Calculated properties

r2SCAN+rVV10 gives a Br atom (bonded to Hf; one of 4 alike) of intact adsorbed HfBr4 on amorphous Si2N2O terminated with 1.7 NH2, 3.4 OH and 3.4 NH per nm² (adsorption density 0.85 nm⁻²) (remark: one small patch, and a learned potential made the glass; the surface is metastable, as it has a lower form) a Br–Hf bond length of 2.51 angstrom and a Δz above the uppermost heavy atom of the adsorbate-free surface of 3.1 angstrom.